DFT results

Compound & Symmetry & Functional & Result \\
\hline
ZrCu4Zn & F-43m & DFT (r2SCAN) & volume 14 Å³/atom \\
Pb$_2$HfSnO$_6$ & R3, no. 146 & DFT (r2SCAN) & hole self-trapping energy 0.40 eV; depth of the self-trapped hole's level 1.26 eV \\
CsAl$_7$Sb$_4$As$_2$Te$_2$ & I$\bar{4}$m2, no. 119 & G0W0 from r²SCAN & theoretical band gap by G0W0 1.97 eV \\
NaNbF6 & R-3 & optB86b-vdW & volume 15 Å³/atom \\
LuMn$_{26}$Co$_{27}$ & Pm$\bar{3}$m, no. 221 & DFT-PBEsol & density 8.71 g/cm³; states at Fermi level 0.87 per eV per atom \\
Sc17Co15 & Fm-3m & DFT (r2SCAN) & energy of formation -0.2 eV/atom \\
CaCo$_2$O$_4$ & I4$_1$/a, no. 88 & r²SCAN+U & energy of formation -1.8 eV/atom \\
Co$_{12}$Ni$_9$Te$_4$ & P4mm, no. 99 & DFT (r2SCAN) & shear modulus 59 GPa; Young's modulus 150 GPa \\